Computed values

We ran DFT (PBEsol) on Pt2BeGe (Fm-3m, no. 225) and found that its cell volume per atom is 13.5 Å³ per atom. We ran DFT (PBEsol) on PtNi3Si4 (Pm, no. 6) (-0.5% biaxial strain in the (001) plane) and found that its cell volume per atom is 12.5 Å³ per atom. When Au2Cu (P-3m1, no. 164) (+1.5% biaxial strain in the (0001) plane) is calculated with AM05, the cell volume per atom is 15.5 Å³ per atom. We ran r2SCAN+D3(BJ)-ATM on ZrSnHf2Si4O16 (Immm, no. 71) and found that its cell volume per atom is 10.1 Å³ per atom.